DFT results

## B4ErRe in Pbam
r2SCAN results
interband ε2 (3 eV): 13
interband ε2 (5 eV): 11

## CoIr in Pmmn
r2SCAN results
interband ε2 (0.5 eV): 59
interband ε2 (0.75 eV): 63
interband ε2 (1 eV): 49
interband ε2 (1.25 eV): 46
interband ε2 (1.5 eV): 48
interband ε2 (2 eV): 40